Simulation summary

Formula & Symmetry & Case & Theory & Remark & Result \\
\hline
amorphous In-Zn-O with In:Zn = 1:5 & - & O atom (bonded to 2 In and 2 Zn; 2.85 Å from the defect) at an O vacancy holding one H (charge +1; as H on metal; the missing O was bonded to 4 Zn; nearest metals Zn at 1.9 Å, Zn at 2.0 Å, Zn at 2.0 Å, Zn at 2.6 Å and In at 3.0 Å) & LAK on r2SCAN geometries & such values missed their lab check; a learned potential made the glass & nuclear quadrupole coupling constant C_Q of ¹⁷O 2.28 MHz \\
clean NiAl(110) surface & - & ordered monolayer of the phosphonic acid C12H27O3P (R-PO(OH)2 → RPO3* + H2, R = dodecyl) & optB88-vdW on rev-vdW-DF2 geometries & not checked against measurements; a small difference, which magnifies errors; at one density or more, the molecules pull a cation off the surface, and may etch it & ΔE per added molecule (3.46 → 4.33 molecules/nm², ΔE < 0 favorable) -0.7 eV \\
V_As + H near the Al2O3/In0.5Ga0.5As(001) interface with cation termination & - & 2.0 Å into the In0.5Ga0.5As from interface 1, its upper cation-terminated (001) face against Al2O3 & HSE06 & one site in one model; the passivant doesn't stay bonded at the defect; its depth differs with its charge & total spin moment in charge state +2 0.00 μ_B; shortest bond length of the H atom, to O, charge state +2 0.986 Å; atomic charge of H in the intrinsic atomic orbital basis, charge state +2 0.36 e \\
pristine W(110) & - & band of the bend of CH bonded to two C and W (the 5th highest in wavenumber of 7 such; one mode per cell) at the reacting site after the step aniline → NHPh* + H* (aniline dissociates at a bond to H), 1.1 nm² per periodic cell & PBEsol & not checked against measurements; the product may have lower forms & I_IR per cell (E ⊥ surface) 4.9 km/mol \\
amorphous Ga2O3 & - & O atom (bonded to 3 Ga; 3.21 Å from the defect) at an O vacancy (charge +2; the missing O was bonded to 3 Ga; nearest metals Ga at 2.1 Å, Ga at 2.2 Å, Ga at 3.0 Å, Ga at 3.1 Å and Ga at 3.3 Å) & HSE06 on r2SCAN geometries & such values missed their lab check; a learned potential made the glass & nuclear quadrupole coupling constant C_Q of ¹⁷O 6.07 MHz \\
GaN(0001), with OH on three in four of the top Ga atoms and H2O on the rest & - & band of the Ga-O stretch of OH2 bonded to Ga (mixed with the torsion of OH bonded to Ga; 4 modes per cell), 1.0 nm² cell & r2SCAN+rVV10 & the slab has an unscreened polarization field & lower end of the band's harmonic frequency range 469 cm^-1; highest harmonic frequency in the band 489 cm^-1 \\
3C-silicon carbide & F-43m, No. 216 & Au_Si defect, 3C polytype, charge -2, spin 1/2, about Cs symmetry, nucleus: C with 3 Si at 1.80 to 1.83 Å and 1 Au at 2.14 Å, 3.47 Å from the atom with the most spin, mean of 2 alike & DD-PBE0 on HSE06 geometries & - & A_iso(¹³C) 6.43 MHz; dipolar ¹³C hyperfine coupling constant T (A∥ = a_iso + 2T) 8.59 MHz; net unpaired spin inside the atomic Voronoi polyhedron 0.091 electrons \\
reaction 2 Cu(hfac)(cod)(g) → Cu(s) + Cu(hfac)2(g) + 2 cod(g) & - & cod: 1,5-cyclooctadiene, hfac: hexafluoroacetylacetonate & rev-vdW-DF2 & this method missed its lab check, putting depositions too far uphill & electronic energy of reaction 1.02 eV; ΔG at 200 °C with each gas at 1 bar 0.20 eV; ΔG at 300 °C with each gas at 1 bar 0.04 eV; ΔG at 400 °C with each gas at 1 bar -0.11 eV \\
bare a-HfO2 & - & surface Hf atom (bonded to 5 O, and to Cl of the adsorbate; 1.7 Å below the adsorbate-free surface's top heavy atom) beside reacted HfCl4 (split into Cl3Hf (on Hf and O) and Cl (on Hf)), areal coverage of 0.84 per square nanometer & r2SCAN+rVV10 & one small patch, and a learned potential made the glass; other products may be lower & smallest bond length d(Hf–O) 1.95 Å; length of the longest hafnium–oxygen bond 2.28 Å; length of the Hf-Cl bond to the adsorbed species 2.53 Å \\
InGaZnO4 in the amorphous state & - & O atom (bonded to 1 In and 2 Ga; 2.58 Å from the defect) at interstitial H (charge +1; as a hydroxyl; nearest metals Zn at 2.6 Å, In at 2.6 Å, Ga at 2.6 Å, In at 2.7 Å and Zn at 2.8 Å) & HSE06 on r2SCAN geometries & such values missed their lab check; a learned potential made the glass; includes a lasting rearrangement of the glass & nuclear quadrupole coupling constant C_Q of ¹⁷O 5.42 MHz \\
Si & Fd-3m & Ir on Si's site at the Lomer edge dislocation, Burgers vector 1/2⟨110⟩, line along ⟨110⟩, glide plane (001), core structure: 5/7 ring, one defect per 15.4 Å of line & HSE06 on r2SCAN geometries & the same calculation in r2SCAN missed its lab check; may be much too strong, as the cell's other dislocations add to the shear; the crystal between the cell's cores is strongly sheared & dislocation binding energy for a Fermi level 0.23 eV above the valence band maximum, positive if attractive 0.35 eV; dislocation binding energy for a Fermi level 0.93 eV above the valence band maximum, positive if attractive 1.20 eV \\
Ta2NiSe7 & C2/m, No. 12 & r²SCAN geometry, b < a < c setting & HSE06 + Boltzmann transport with a constant mean free path & the same calculation in r2SCAN missed its lab check; without dispersion, so weakly bound layers or chains may lie too far apart; its Fermi surface is small, so slight doping could change this greatly; so anisotropic that a polycrystal's value can lie far from the mean & Hall carrier concentration n_H at 295 K (from the magnitude of the mean R_H) 0.0631 ×10²² cm⁻³; Hall mobility at 295 K normalized to a 1 nm mean free path 4.61 cm²/(V s) \\